{"formula": "Rh(111) with 9.1 F per nm² on its terrace", "case": "etch step *RhF + *F → RhF2(g) (the Rh is an adatom, and takes F from the terrace), 0.99 nm² cell", "xc": "r²SCAN+rVV10", "remark": "r2SCAN+rVV10's magnetism here may be an artefact", "Bader charge of the reacting F atom at the transition state [e]": -0.60}
{"formula": "NiSi2", "sg": "Fm-3m, cubic", "case": "substitutional H (H_Ni) in the off-centre configuration", "xc": "r2SCAN", "remark": "not checked against measurements; the real crystal may never be dilute in its defects", "formation energy relative to that of H's most stable site (extreme Ni-rich limit, where a native defect costs no energy) [eV]": 1.81, "formation energy relative to that of H's most stable site (extreme Si-rich limit, where a native defect costs no energy) [eV]": 0.00, "formation energy relative to that of H's most stable site (chemical potentials midway between their two extremes) [eV]": 0.68}
{"formula": "polar Pca2₁ phase of ZrO2 with 6.25 cat.% Lu and 6.25 cat.% Ta", "case": "zero pressure, one Zr28Lu2Ta2O64 SQS", "xc": "r2SCAN", "remark": "not checked against measurements", "mean optical permittivity": 5.03}
{"formula": "wz-GaN:Mg,Zr with 4.17% Mg and 4.17% Zr as percentages of all cation sites", "case": "fully relaxed, one Ga44Mg2Zr2N48 SQS, uniform switching through the layered hexagonal (P6_3/mmc) structure", "xc": "r²SCAN+rVV10", "remark": "not checked against measurements", "switching barrier [meV per formula unit]": 414.7, "energy of the reversed state relative to the start, with the dopants left in place [meV per formula unit]": 0.8, "spontaneous polarization (half the charge switched along c) [μC/cm²]": 130.8}
{"formula": "CCCCC dissociation into CCC and C2 on the Si-terminated (011) surface of MnP-type RhSi (lattice axes b < a < c)", "xc": "rev-vdW-DF2", "remark": "this method missed its lab check; a much lower path may exist", "activation barrier from the adsorbed reactant [eV]": 1.77}
{"formula": "gaseous [MgBr2]2", "case": "name: magnesium dibromide dimer", "xc": "ωB97X-D3(BJ)", "Hirshfeld charge on each Mg atom [e]": 0.50, "least positive Hirshfeld charge on one Br atom [e]": -0.34, "most positive Hirshfeld charge on one Br atom [e]": -0.15}
{"formula": "a-InGaO (In:Ga = 3:1)", "case": "Ga atom (bonded to 4 O; to 5 O without the defect; 2.16 Å from the defect) at an O vacancy (charge +2; the missing O was bonded to 4 In and 1 Ga; nearest metals Ga at 2.2 Å, In at 2.2 Å, In at 2.4 Å, In at 2.5 Å and In at 2.6 Å)", "xc": "r2SCAN", "remark": "such values missed their lab check; a learned potential made the glass; includes a lasting rearrangement of the glass", "quadrupole coupling C_Q of ⁷¹Ga [MHz]": 25.5, "field-gradient asymmetry η": 0.12}
{"formula": "MnCl2 (10-14)", "case": "reaction Mn* + 2 Cl* + pyridine(g) → Mn vacancy + MnCl2(py)(g) (py = pyridine) at a top Mn atom (originally bonded to 5 Cl), 1.58 nm^2 surface supercell", "xc": "r²SCAN+rVV10", "remark": "not checked against measurements", "overall reaction energy per atom removed [eV]": 1.53}
{"formula": "one germanium atom incorporated in delta-phase Ni2Si at the nickel lattice site 4.4 Å below the (100) surface terminated by nickel", "case": "lattice constants ordered b < a < c", "xc": "RPBE on rescaled rev-vdW-DF2 geometries", "remark": "the same calculation in rev-vdW-DF2 missed its lab check on pure metals; the clean slab may be magnetic", "substitution energy (Ge taken from solid Ge, Ni returned to ferromagnetic solid Ni) [eV]": 2.21}
{"formula": "dissociation of adsorbed CH3C(CH2)2NH2 into adsorbed CH3C(CH)(CH2)NH2 and H on Mo/N-terminated β-Mo2N(001)", "xc": "harmonic transition-state theory on rev-vdW-DF2", "remark": "this method missed its lab check on barriers", "log10 of the forward rate constant in s⁻¹ (200 °C)": 7.0, "log10 of the forward rate constant in s⁻¹ (300 °C)": 8.0, "log10 of the forward rate constant in s⁻¹ (400 °C)": 8.8, "log10 of the backward rate constant in s⁻¹ (300 °C, per site at unit coverages)": 6.8}
{"formula": "reaction 1/2 [Cu(iPr-amd)]2(g) + 3/2 [AlI3]2(g) + 11/2 H2(g) → CuAl2(s) + AlH2(iPr-amd)(g) + 9 HI(g)", "case": "iPr-amd: N,N'-diisopropylacetamidinate", "xc": "rev-vdW-DF2", "remark": "this method missed its lab check, putting depositions too far uphill", "electronic reaction energy [eV]": 8.00, "reaction free energy with each gas at 1 bar (200 °C) [eV]": 5.56, "reaction free energy with each gas at 1 bar (300 °C) [eV]": 5.12, "reaction free energy with each gas at 1 bar (400 °C) [eV]": 4.69}
{"formula": "N(CH3)2* dissociation to CH3NCH2* + H* over Si-terminated TiSi(210) (lattice constants b < c < a)", "xc": "harmonic transition-state theory on optB88-vdW//rev-vdW-DF2", "remark": "the same calculation in rev-vdW-DF2 missed its lab check on barriers", "log10 of the forward rate constant in s⁻¹ (200 °C)": 3.2, "log10 of the forward rate constant in s⁻¹ (300 °C)": 4.9, "log10 of the forward rate constant in s⁻¹ (400 °C)": 6.1, "log10 of the backward rate constant in s⁻¹ (300 °C, per site at unit coverages)": 5.9}
{"formula": "bare β-Si3N4(0001)", "case": "Hf atom (bonded to 4 N, and to 3 N of the surface) of intact adsorbed Hf(NMe2)4, coverage 0.67 per nm²", "xc": "r²SCAN ΔSCF on r²SCAN+rVV10 geometries", "remark": "not checked against measurements; the surface is metastable, as it has a lower form; partly dissociated, with a bond stretched by over 18%; less sure for a transition metal in a compound", "initial-state part of the Hf 4f7/2 shift (relative to Hf bonded to 4 N in gaseous Hf(NMe2)4) [eV]": 3.19}
{"formula": "β-ZrF4(-111) surface", "case": "ligand transfer F* + BCl3 → Cl* + BFCl2, which hands Cl to a top Zr atom (originally bonded to 6 F), 1.80 nm^2 surface supercell", "xc": "rev-vdW-DF2//r²SCAN+rVV10", "remark": "r2SCAN+rVV10 missed its lab check on barriers", "activation barrier (from the adsorbed state) [eV]": 0.47, "transition-state energy (relative to the separated reactants) [eV]": 0.08, "reverse barrier (from the adsorbed products) [eV]": 0.67, "overall barrier (largest rise from any state to a later one, desorption included) [eV]": 0.47}
{"formula": "OH-terminated α-cristobalite SiO2(101) bearing 4.9 single Si–OH groups per square nanometer", "case": "C atom (in C4H13HfN2O; bonded to 3 H and N; C-N 1.47 Å; one of 3 alike) of the adsorbed product of the step O-Hf(C5H5)(NMe2)2* + H2O → O-Hf(NMe2)2(OH)* + CpH (earlier: HfCp(NMe2)3 binds at O-H and loses NMe2 as HNMe2), surface coverage 0.61 nm⁻²", "xc": "HSE06 ΔSCF on r²SCAN+rVV10 geometries", "remark": "not checked against measurements; the product may have lower forms", "core-level C 1s binding-energy shift (relative to C bonded to 3 H and N in gaseous HfCp(NMe2)3) [eV]": 0.24}
{"formula": "clean (110) facet of W", "case": "trimethylaluminium adsorbed on a full inhibitor layer of (dimethylamino)trimethylsilane (bound by SiMe3(NMe2) → SiC5H14N* + ½ H2; 2.0 per nm²), less one molecule per cell,, simulation cell cross-section 1.48 nm²", "xc": "r²SCAN+rVV10", "shortest distance from the molecule's Al to the surface's W [Å]": 2.70, "height of the precursor's Al above the undisturbed layer's top heavy atom [Å]": -2.6, "net Bader charge of the adsorbed molecule [e]": -0.07}